Relaxed structures from a DFT study of interstitial O near the interface of monoclinic ZrO2(001) on amorphous SiO2

They can include metastable forms and reference structures, such as a clean host or a free molecule. Learned potentials proposed many of the starting structures, and made any amorphous part.

A periodic cell (O179Si39Zr50, charge +2), relaxed in r2SCAN:
268
Lattice="11.5549 0 0 0.1303 11.6515 0 0 0 26.6745" pbc="T T T"
O 0.555 4.117 0.043
O 10.596 1.854 0.098
O 2.91 8.701 0.088
O 8.025 8.909 0.112
O 3.478 11.41 0.063
O 1.19 6.804 0.198
O 6.212 4.183 0.313
O 2.808 2.285 0.506
O 9.751 5.349 0.545
O 0.609 9.382 0.487
O 7.511 0.262 0.641
Zr 5.741 11.478 0.646
O 5.493 7.038 0.82
Zr 3.554 6.814 0.971
Zr 10.096 9.08 0.967
Zr 0.806 2.254 1.219
Zr 7.832 4.525 1.228
Zr 9.206 0.791 1.393
Zr 4.767 3.206 1.376
Zr 2.442 10.175 1.532
Zr 0.146 5.634 1.567
Zr 6.886 8.047 1.669
O 1.206 0.31 1.784
O 8.384 2.715 1.831
O 3.645 4.911 1.771
O 5.915 9.799 1.905
O 10.754 7.427 2.042
O 5.517 1.47 2.387
O 10.211 10.785 2.426
O 7.817 6.213 2.481
O 0.915 3.821 2.55
O 3.325 8.441 2.592
O 8.699 8.738 2.75
O 10.917 1.76 2.758
O 6.354 4.051 2.847
O 1.732 6.33 2.821
O 3.901 11.052 2.785
O 3.546 2.86 3.246
O 10.405 5.162 3.245
O 8.208 0.565 3.314
O 1.25 9.804 3.274
O 5.965 7.651 3.555
Zr 7.197 2.309 3.704
Zr 2.647 4.645 3.706
Zr 9.576 7.029 3.724
Zr 0.356 11.644 3.653
Zr 4.889 9.422 3.766
Zr 4.01 1.053 4.019
Zr 10.936 3.395 4.144
Zr 1.789 8.001 4.128
Zr 8.748 10.395 4.104
Zr 6.377 5.728 4.179
O 1.952 0.779 4.439
O 4.364 5.425 4.505
O 6.727 10.147 4.492
O 8.935 3.037 4.56
O 11.32 7.597 4.624
O 5.894 1.315 5.073
O 1.298 3.65 5.127
O 10.637 10.64 5.097
O 8.281 5.973 5.158
O 3.657 8.307 5.195
O 11.239 1.472 5.372
O 6.665 3.791 5.426
O 2.082 6.103 5.444
O 9.027 8.455 5.436
O 4.412 10.802 5.38
O 3.609 2.068 5.932
O 1.358 9.072 5.949
O 10.57 4.425 5.992
O 8.364 11.434 5.993
O 6.005 6.574 6.14
Zr 1.615 1.754 6.308
Zr 6.332 11.055 6.331
Zr 8.549 4.084 6.381
Zr 3.952 6.379 6.401
Zr 10.941 8.669 6.388
Zr 10.028 0.449 6.688
Zr 5.335 2.775 6.727
Zr 0.783 5.078 6.8
Zr 7.755 7.397 6.806
Zr 3.116 9.736 6.75
O 6.616 9.098 7.056
O 2.15 11.539 7.088
O 9.029 2.238 7.244
O 4.363 4.551 7.184
O 11.441 6.893 7.298
O 6.251 1.106 7.721
O 1.64 3.366 7.767
O 8.613 5.698 7.838
O 4.011 8.02 7.818
O 10.893 10.376 7.758
O 0.065 1.272 8.011
O 4.814 10.624 7.982
O 7.037 3.706 8.058
O 2.457 5.95 8.107
O 9.463 8.198 8.103
O 7.982 10.65 8.276
O 4.286 2.45 8.596
O 2.008 9.363 8.56
O 8.744 0.051 8.694
O 11.198 4.697 8.663
O 6.778 7.191 8.831
Zr 5.576 8.825 8.938
Zr 1.133 11.213 8.937
Zr 7.864 2.049 8.988
Zr 3.323 4.235 9.047
Zr 10.327 6.495 9.113
Zr 4.728 0.623 9.334
Zr 0.137 2.888 9.438
Zr 7.125 5.311 9.523
Zr 2.471 7.596 9.52
Zr 9.686 9.71 9.523
O 7.504 9.902 9.479
O 2.735 0.246 9.731
O 5.116 4.952 9.923
O 9.656 2.389 9.961
O 0.52 7.132 10.034
O 6.643 0.875 10.343
O 11.461 10.177 10.322
O 2.001 3.183 10.378
O 4.422 7.787 10.444
O 9.007 5.468 10.505
O 0.453 0.978 10.629
O 7.359 3.37 10.623
O 5.263 10.267 10.561
O 2.837 5.622 10.735
O 9.799 8.024 10.774
O 4.35 1.632 11.142
O 2.155 8.881 11.212
O 9.076 10.966 11.194
O 11.296 3.891 11.316
Zr 2.328 1.19 11.628
O 6.727 6.118 11.627
Zr 9.269 3.661 11.693
Zr 7.104 10.665 11.684
Zr 4.713 5.936 11.752
Zr 6.151 2.242 11.903
Zr 0.174 8.315 11.856
O 7.454 8.788 12.011
Zr 3.933 9.494 11.976
Zr 10.83 11.646 11.966
Zr 1.546 4.605 12.127
Zr 8.446 7.091 12.421
O 3.103 11.196 12.381
O 5.003 3.864 12.612
O 1.479 6.928 12.716
O 11.044 9.904 12.795
O 9.705 1.666 12.942
O 2.547 2.89 12.942
O 7.282 0.696 12.98
O 7.664 3.096 13.147
O 4.04 7.729 13.096
O 0.748 0.619 13.223
O 9.368 5 13.185
O 10.547 7.104 13.222
O 5.552 10.611 13.175
O 3.281 5.42 13.401
O 4.779 1.579 13.692
Si 3.994 3.087 13.663
O 0.412 4.796 13.703
Si 2.742 6.924 13.724
Si 8.304 1.738 13.779
Si 10.634 5.629 14.012
Si 5.066 0.039 14.345
O 1.61 9.889 14.338
O 8.114 7.183 14.37
Si 0.885 11.375 14.568
O 3.971 11.06 15.141
O 10.919 11.151 15.126
O 3.879 3.505 15.167
O 2.32 7.485 15.182
O 8.217 1.711 15.393
O 6.163 0.272 15.484
O 10.466 5.448 15.602
Si 1.621 8.884 15.639
O 9.058 9.279 15.612
O 1.59 0.408 15.784
Si 8.322 7.834 15.842
O 11.62 8.77 16.046
Si 10.454 9.919 16.1
Si 6.895 1.414 16.356
Si 2.967 11.201 16.395
O 5.997 2.766 16.529
O 6.867 7.977 16.494
Si 4.599 3.611 16.604
O 2.469 9.691 16.772
O 4.761 5.196 16.854
O 9.164 7.037 16.998
Si 10.361 5.954 17.141
O 3.504 0.339 17.616
O 3.525 2.997 17.627
O 0.204 6.633 17.586
O 10.32 10.493 17.581
O 4.652 7.767 17.705
O 7.203 0.794 17.808
Si 6.152 8.394 17.874
Si 4.241 6.219 18.013
O 6.37 9.985 17.977
O 2.66 6.102 18.232
O 10.101 4.805 18.289
Si 3.106 1.683 18.455
O 1.527 1.628 18.75
Si 1.218 6.481 18.838
Si 7.07 11.179 18.823
Si 10.133 10.741 19.16
O 5.039 5.726 19.327
O 6.725 7.75 19.26
O 8.53 10.811 19.446
O 10.784 0.444 19.549
O 1.317 7.863 19.648
Si 10.816 4.463 19.747
O 4.008 1.728 19.772
O 0.637 5.321 19.802
Si 0.394 1.502 19.912
O 11.193 2.919 19.986
O 10.832 9.531 19.984
O 5.987 11.472 19.983
Si 6.214 6.483 20.131
O 7.455 5.498 20.387
Si 0.728 9.055 20.541
O 1.819 10.266 20.511
Si 4.843 0.791 20.781
O 9.868 4.864 20.999
O 1.183 1.044 21.278
O 3.683 0.012 21.642
O 5.854 1.738 21.599
Si 8.396 5.025 21.614
O 5.544 6.869 21.568
Si 2.203 11.368 21.654
O 5.286 4.243 22.06
O 0.561 8.595 22.093
O 7.803 3.605 22.196
Si 6.295 3.031 22.433
Si 5.101 5.745 22.647
O 8.37 6.187 22.773
O 1.719 10.723 23.09
O 3.604 5.86 23.186
Si 0.768 9.43 23.46
O 6.061 5.882 23.95
O 6.104 2.523 23.973
O 10.892 9.889 24.046
Si 7.471 6.627 24.062
O 7.232 8.204 24.315
O 10.223 0.697 24.394
O 1.728 4.723 24.415
O 11.349 2.999 24.465
O 3.566 1.445 24.636
Si 3.248 5.194 24.624
O 1.369 8.477 24.63
O 8.383 10.482 24.558
O 10.799 5.521 24.816
Si 9.911 10.855 24.861
Si 4.841 2.449 24.953
O 4.158 3.905 25.032
Si 0.346 4.383 25.103
Si 11.197 1.621 25.248
Si 7.381 9.464 25.332
O 8.221 6.054 25.398
O 1.142 1.073 25.715
O 3.479 6.237 25.791
Si 9.776 6.242 25.832
O 6.04 10.247 25.764
Si 2.778 1.091 26.01
O 10.225 7.755 26.074
Si 1.409 8.286 26.225
O 5.268 1.834 26.418
O 10.058 10.858 26.49

A periodic cell (O179Si39Zr50), relaxed in r2SCAN:
268
Lattice="11.5549 0 0 0.1303 11.6515 0 0 0 26.6745" pbc="T T T"
O 0.574 4.13 0.04
O 10.64 1.857 0.077
O 2.933 8.713 0.087
O 8.053 8.928 0.105
O 3.527 11.425 0.074
O 1.209 6.815 0.196
O 6.226 4.21 0.303
O 7.539 0.32 0.521
O 2.82 2.304 0.477
O 9.776 5.361 0.544
O 0.631 9.399 0.482
Zr 5.783 11.508 0.657
O 5.502 7.093 0.791
Zr 3.574 6.831 1.001
Zr 10.12 9.091 0.973
Zr 0.831 2.266 1.226
Zr 7.85 4.54 1.224
Zr 9.216 0.807 1.351
Zr 4.795 3.215 1.383
Zr 0.17 5.648 1.583
Zr 2.48 10.182 1.552
Zr 6.9 8.069 1.678
O 1.256 0.333 1.78
O 8.427 2.736 1.794
O 3.685 4.925 1.77
O 5.984 9.855 1.929
O 10.779 7.441 2.028
O 5.528 1.46 2.35
O 10.231 10.804 2.381
O 0.938 3.828 2.545
O 7.825 6.227 2.463
O 3.358 8.454 2.592
O 10.94 1.766 2.744
O 8.729 8.743 2.732
O 6.379 4.035 2.836
O 1.769 6.337 2.814
O 3.924 11.045 2.82
O 8.165 0.552 3.184
O 3.562 2.86 3.226
O 10.432 5.181 3.239
O 1.266 9.815 3.251
O 5.968 7.661 3.522
Zr 0.258 0.013 3.653
Zr 7.232 2.308 3.707
Zr 2.675 4.653 3.724
Zr 9.606 7.055 3.742
Zr 4.939 9.454 3.812
Zr 4.037 1.065 4.041
Zr 1.823 8.023 4.145
Zr 8.776 10.435 4.068
Zr 10.966 3.408 4.151
Zr 6.395 5.738 4.173
O 1.982 0.764 4.451
O 8.961 3.033 4.536
O 4.385 5.418 4.5
O 6.786 10.106 4.543
O 11.354 7.613 4.608
O 5.905 1.367 5.04
O 10.648 10.666 5.034
O 1.324 3.679 5.119
O 8.301 5.998 5.131
O 3.698 8.337 5.192
O 11.281 1.501 5.358
O 6.694 3.823 5.421
O 2.115 6.134 5.447
O 9.064 8.476 5.43
O 4.496 10.823 5.428
O 8.39 11.644 5.79
O 3.617 2.11 5.911
O 1.397 9.094 5.929
O 10.589 4.456 5.965
O 6.014 6.623 6.068
Zr 1.633 1.749 6.332
Zr 8.57 4.092 6.387
Zr 3.979 6.411 6.426
Zr 10.969 8.693 6.404
Zr 6.483 11.043 6.411
Zr 10.033 0.46 6.663
Zr 5.351 2.791 6.72
Zr 0.793 5.107 6.806
Zr 7.767 7.387 6.808
Zr 3.17 9.752 6.781
O 6.69 9.107 7.131
O 2.192 11.557 7.11
O 9.074 2.308 7.235
O 4.403 4.583 7.201
O 11.451 6.918 7.298
O 10.93 10.399 7.64
O 6.248 1.135 7.686
O 1.646 3.384 7.752
O 8.635 5.694 7.814
O 4.004 8.027 7.817
O 0.088 1.288 7.994
O 4.857 10.6 8.031
O 7.041 3.699 8.051
O 2.46 5.951 8.102
O 9.437 8.185 8.107
O 8.081 10.738 8.118
O 1.974 9.359 8.534
O 8.869 0.15 8.561
O 4.262 2.442 8.572
O 11.205 4.715 8.652
O 6.648 7.046 8.694
Zr 1.053 11.179 8.934
Zr 7.877 2.019 8.977
Zr 3.329 4.235 9.043
Zr 5.687 8.856 9.038
Zr 10.309 6.526 9.135
Zr 4.702 0.608 9.335
Zr 0.123 2.903 9.417
Zr 7.127 5.288 9.503
Zr 2.477 7.615 9.491
Zr 9.335 9.755 9.499
O 2.695 0.205 9.755
O 9.666 2.392 9.964
O 5.118 4.919 9.956
O 0.513 7.13 10.011
O 7.398 9.249 10.078
O 11.266 10.195 10.232
O 6.607 0.873 10.292
O 1.987 3.187 10.361
O 8.999 5.409 10.467
O 4.395 7.801 10.45
O 0.426 0.974 10.603
O 7.352 3.341 10.616
O 5.178 10.317 10.619
O 2.831 5.625 10.712
O 9.747 7.966 10.82
O 4.306 1.635 11.136
O 2.069 8.951 11.159
O 8.945 11.039 11.171
O 11.298 3.897 11.318
Zr 2.28 1.203 11.607
O 6.722 6.236 11.625
Zr 9.251 3.649 11.68
Zr 4.712 5.957 11.723
Zr 11.645 8.326 11.794
Zr 7.08 10.467 11.777
Zr 6.131 2.192 11.863
Zr 10.756 11.633 11.871
Zr 3.817 9.559 11.965
Zr 1.532 4.624 12.097
Zr 8.446 7.106 12.545
O 3.032 11.255 12.461
O 4.999 3.864 12.581
O 1.45 6.949 12.644
O 7.699 8.893 12.72
O 11 9.923 12.751
O 9.653 1.647 12.907
O 2.528 2.907 12.934
O 7.213 0.671 12.976
O 7.626 3.086 13.129
O 3.982 7.798 13.084
O 0.634 0.615 13.208
O 9.416 4.959 13.19
O 5.46 10.582 13.206
O 10.544 7.114 13.292
O 3.278 5.459 13.361
Si 3.991 3.097 13.625
O 4.752 1.585 13.693
Si 8.252 1.712 13.736
O 0.454 4.829 13.725
Si 2.701 6.951 13.666
Si 10.65 5.619 14.033
Si 5.006 0.042 14.337
O 1.537 9.868 14.318
O 8.154 6.918 14.529
Si 0.777 11.344 14.526
O 3.904 3.559 15.126
O 2.267 7.463 15.146
O 3.893 11.117 15.149
O 10.828 11.077 15.12
O 8.181 1.685 15.361
O 6.1 0.255 15.495
O 10.48 5.404 15.632
Si 1.573 8.857 15.608
O 9.019 9.159 15.672
O 1.465 0.369 15.775
Si 8.317 7.7 15.918
O 11.586 8.714 16.057
Si 10.406 9.846 16.101
Si 6.871 1.394 16.325
Si 2.866 11.196 16.373
O 5.981 2.749 16.536
Si 4.59 3.605 16.574
O 6.857 7.885 16.56
O 2.422 9.665 16.742
O 4.768 5.177 16.894
O 9.16 6.953 17.113
Si 10.372 5.886 17.169
O 3.38 0.309 17.628
O 3.49 2.972 17.565
O 0.213 6.574 17.616
O 10.299 10.44 17.584
O 4.631 7.76 17.746
O 7.211 0.78 17.781
Si 6.137 8.383 17.899
Si 4.246 6.202 18.042
O 6.368 9.975 17.964
O 10.131 4.726 18.317
O 2.669 6.063 18.276
Si 3.06 1.687 18.427
O 1.488 1.701 18.766
Si 7.072 11.175 18.798
Si 1.222 6.437 18.865
Si 10.126 10.716 19.153
O 6.703 7.786 19.309
O 5.05 5.729 19.362
O 8.523 10.805 19.447
O 10.786 0.422 19.526
O 3.991 1.731 19.729
O 1.302 7.827 19.666
Si 10.821 4.431 19.788
O 0.654 5.271 19.836
Si 0.373 1.489 19.927
O 10.83 9.521 20
O 5.987 11.487 19.955
O 11.149 2.885 20.082
Si 6.215 6.502 20.162
O 7.466 5.526 20.401
Si 0.726 9.033 20.546
O 1.827 10.237 20.5
Si 4.835 0.806 20.741
O 9.874 4.886 21.022
O 1.178 1.008 21.273
O 3.688 0.01 21.605
O 5.833 1.77 21.557
Si 8.398 5.039 21.628
O 5.554 6.891 21.6
Si 2.214 11.342 21.639
O 5.286 4.269 22.064
O 0.573 8.577 22.099
O 7.798 3.611 22.181
Si 6.286 3.043 22.419
Si 5.108 5.764 22.674
O 8.372 6.193 22.79
O 1.75 10.699 23.076
O 3.61 5.897 23.2
Si 0.784 9.419 23.463
O 6.105 2.517 23.948
O 6.073 5.885 23.97
O 10.906 9.895 24.017
Si 7.481 6.638 24.086
O 7.243 8.215 24.318
O 10.253 0.701 24.373
O 1.731 4.755 24.406
O 11.4 2.992 24.455
O 8.401 10.485 24.535
O 3.585 1.441 24.626
Si 3.25 5.215 24.634
O 1.387 8.48 24.635
O 10.795 5.507 24.806
Si 9.928 10.861 24.845
Si 4.848 2.458 24.943
O 4.164 3.913 24.98
Si 0.359 4.387 25.107
Si 11.241 1.61 25.235
Si 7.398 9.481 25.338
O 8.237 6.064 25.41
O 1.176 1.034 25.682
O 3.495 6.236 25.809
Si 9.799 6.252 25.838
O 6.053 10.254 25.76
Si 2.804 1.089 26.01
O 10.249 7.766 26.052
Si 1.432 8.298 26.237
O 5.284 1.865 26.404
O 10.084 10.861 26.462

A periodic cell (O179Si39Zr50, charge +2), relaxed in HSE06:
268
Lattice="11.5549 0 0 0.1303 11.6515 0 0 0 26.6745" pbc="T T T"
O 10.613 1.851 0.149
O 0.561 4.124 0.089
O 2.911 8.716 0.126
O 8.037 8.909 0.126
O 3.501 11.429 0.115
O 1.205 6.818 0.24
O 6.246 4.188 0.366
O 0.615 9.388 0.53
O 2.827 2.305 0.558
O 9.738 5.356 0.555
O 7.526 0.287 0.654
Zr 5.775 11.488 0.651
O 5.497 7.096 0.814
Zr 3.576 6.836 0.988
Zr 10.107 9.082 0.988
Zr 0.822 2.254 1.261
Zr 7.852 4.52 1.281
Zr 9.212 0.792 1.426
Zr 4.787 3.222 1.418
Zr 0.158 5.639 1.598
Zr 2.449 10.19 1.574
Zr 6.89 8.066 1.688
O 1.223 0.322 1.829
O 3.694 4.944 1.821
O 8.393 2.708 1.872
O 5.942 9.828 1.933
O 10.752 7.419 2.058
O 5.524 1.494 2.422
O 10.212 10.798 2.446
O 7.816 6.226 2.505
O 0.93 3.824 2.58
O 3.325 8.457 2.618
O 10.937 1.762 2.788
O 8.716 8.736 2.765
O 3.908 11.055 2.828
O 6.382 4.057 2.883
O 1.737 6.325 2.851
O 8.194 0.553 3.32
O 3.563 2.877 3.271
O 10.42 5.156 3.26
O 1.265 9.82 3.303
O 5.943 7.649 3.527
Zr 7.211 2.31 3.716
Zr 2.667 4.658 3.728
Zr 9.603 7.026 3.729
Zr 0.356 11.649 3.688
Zr 4.903 9.44 3.782
Zr 4.006 1.068 4.047
Zr 1.807 8.013 4.147
Zr 8.744 10.399 4.118
Zr 10.962 3.387 4.174
Zr 6.383 5.754 4.186
O 1.964 0.79 4.461
O 4.391 5.421 4.548
O 6.735 10.103 4.547
O 8.951 3.029 4.564
O 11.345 7.599 4.617
O 5.91 1.307 5.103
O 1.31 3.665 5.145
O 10.618 10.629 5.09
O 8.296 5.933 5.167
O 3.679 8.323 5.215
O 11.26 1.455 5.394
O 6.679 3.781 5.44
O 4.436 10.813 5.394
O 2.119 6.109 5.466
O 9.056 8.393 5.453
O 3.628 2.08 5.945
O 10.589 4.411 6.005
O 1.381 9.052 5.953
O 8.36 11.424 5.974
O 6.042 6.697 6.092
Zr 1.616 1.744 6.319
Zr 6.35 11.146 6.332
Zr 8.569 4.028 6.375
Zr 3.98 6.405 6.41
Zr 10.972 8.668 6.379
Zr 10.003 0.399 6.742
Zr 5.35 2.794 6.753
Zr 0.789 5.092 6.809
Zr 7.861 7.254 6.807
Zr 3.145 9.747 6.77
O 6.742 9.113 7.105
O 2.159 11.531 7.096
O 9.064 2.227 7.208
O 4.44 4.596 7.222
O 11.419 6.897 7.303
O 6.235 1.107 7.732
O 10.939 10.34 7.692
O 1.66 3.393 7.762
O 8.666 5.656 7.835
O 4.052 8.027 7.838
O 0.126 1.281 8.006
O 4.793 10.58 7.972
O 7.1 3.645 8.05
O 2.486 5.966 8.096
O 9.431 8.208 8.144
O 7.285 10 8.104
O 8.948 0.096 8.643
O 4.276 2.45 8.583
O 2.016 9.36 8.552
O 11.247 4.731 8.68
O 6.714 7.07 8.717
Zr 7.992 1.885 8.945
Zr 1.101 11.192 8.922
Zr 3.343 4.243 9.027
Zr 5.635 8.812 9.005
Zr 10.355 6.537 9.136
Zr 4.709 0.607 9.306
Zr 0.177 2.906 9.414
Zr 9.453 9.902 9.389
Zr 7.136 5.234 9.485
Zr 2.493 7.612 9.492
O 2.729 0.229 9.73
O 9.728 2.446 9.946
O 5.147 4.887 9.956
O 0.551 7.162 9.998
O 11.278 10.209 10.222
O 6.636 0.809 10.326
O 2.026 3.19 10.365
O 7.496 9.085 10.353
O 9.004 5.43 10.496
O 4.44 7.814 10.451
O 0.473 0.959 10.604
O 7.422 3.284 10.574
O 5.237 10.32 10.551
O 2.881 5.625 10.696
O 9.822 7.895 10.866
O 4.373 1.632 11.111
O 2.132 8.934 11.171
O 8.979 10.995 11.207
O 11.337 3.899 11.305
Zr 2.335 1.189 11.596
Zr 9.318 3.612 11.64
O 6.753 6.101 11.598
Zr 4.742 5.942 11.721
Zr 7.025 10.794 11.669
Zr 6.152 2.312 11.843
Zr 0.142 8.303 11.814
O 7.419 8.751 11.755
Zr 3.882 9.524 11.946
Zr 10.81 11.624 11.885
Zr 1.584 4.608 12.084
Zr 8.586 6.91 12.34
O 3.138 11.236 12.405
O 5.012 3.863 12.61
O 1.493 6.92 12.622
O 11.055 9.917 12.729
O 7.227 0.779 12.946
O 9.673 1.665 12.887
O 2.561 2.889 12.908
O 7.688 3.155 13.097
O 9.425 5.034 13.128
O 4.024 7.771 13.057
O 0.705 0.599 13.164
O 5.585 10.589 13.181
O 3.307 5.447 13.34
O 10.61 7.102 13.279
Si 3.999 3.069 13.645
O 4.767 1.57 13.673
Si 8.286 1.79 13.74
O 0.475 4.786 13.676
Si 2.736 6.939 13.655
Si 10.705 5.608 14.004
O 8.083 7.289 14.223
Si 5.062 0.042 14.326
O 1.592 9.88 14.285
Si 0.856 11.358 14.51
O 3.888 3.525 15.135
O 2.29 7.478 15.111
O 3.979 11.052 15.124
O 10.908 11.129 15.109
O 8.193 1.748 15.351
O 6.166 0.282 15.453
O 10.505 5.36 15.578
Si 1.605 8.876 15.582
O 9.052 9.272 15.597
O 1.579 0.397 15.71
Si 8.294 7.834 15.747
O 11.613 8.753 16.004
Si 10.452 9.899 16.084
Si 6.888 1.423 16.33
Si 2.94 11.192 16.345
O 6.854 7.981 16.436
O 5.98 2.764 16.522
Si 4.58 3.606 16.587
O 2.45 9.68 16.714
O 4.729 5.183 16.864
O 9.116 6.957 16.856
Si 10.327 5.909 17.094
O 3.443 0.322 17.585
O 3.494 2.971 17.579
O 0.129 6.637 17.585
O 10.33 10.441 17.576
O 4.643 7.757 17.659
O 7.202 0.78 17.769
Si 6.145 8.375 17.829
Si 4.196 6.226 17.996
O 6.368 9.963 17.966
O 10.063 4.769 18.247
O 2.608 6.139 18.191
Si 3.071 1.67 18.422
O 1.498 1.639 18.732
Si 1.163 6.472 18.819
Si 7.064 11.171 18.793
Si 10.124 10.72 19.148
O 6.704 7.711 19.21
O 4.962 5.746 19.33
O 8.521 10.805 19.415
O 10.771 0.428 19.512
O 3.987 1.712 19.727
Si 10.775 4.434 19.708
O 1.248 7.827 19.672
O 0.603 5.28 19.753
Si 0.369 1.488 19.891
O 11.151 2.895 19.972
O 10.806 9.53 20.01
O 5.987 11.491 19.951
Si 6.167 6.476 20.111
O 7.394 5.474 20.364
O 1.802 10.226 20.513
Si 0.695 9.033 20.565
Si 4.824 0.792 20.747
O 9.819 4.852 20.944
O 1.162 1.013 21.247
O 3.666 0.002 21.6
O 5.808 1.756 21.577
Si 8.357 5.018 21.58
O 5.518 6.874 21.553
Si 2.19 11.346 21.634
O 5.268 4.256 22.087
O 0.541 8.59 22.122
O 7.772 3.603 22.18
Si 6.267 3.03 22.43
Si 5.097 5.766 22.656
O 8.354 6.196 22.721
O 1.723 10.715 23.078
O 3.61 5.878 23.223
Si 0.771 9.433 23.481
O 6.075 5.927 23.937
O 6.09 2.501 23.964
Si 7.497 6.652 24.032
O 10.904 9.907 24.068
O 7.265 8.227 24.308
O 10.249 0.707 24.442
O 11.356 3.008 24.517
O 1.758 4.696 24.46
O 8.4 10.499 24.581
O 3.57 1.461 24.683
Si 3.268 5.196 24.654
O 1.373 8.503 24.668
O 10.845 5.539 24.853
Si 9.925 10.866 24.892
Si 4.853 2.455 24.977
O 4.198 3.921 25.052
Si 0.369 4.386 25.148
Si 11.214 1.632 25.301
O 8.265 6.072 25.345
Si 7.403 9.47 25.346
O 1.163 1.103 25.778
O 3.481 6.229 25.83
Si 9.793 6.25 25.845
O 6.065 10.256 25.786
Si 2.802 1.112 26.067
O 10.242 7.759 26.112
Si 1.413 8.298 26.263
O 5.279 1.852 26.447
O 10.062 10.853 26.519
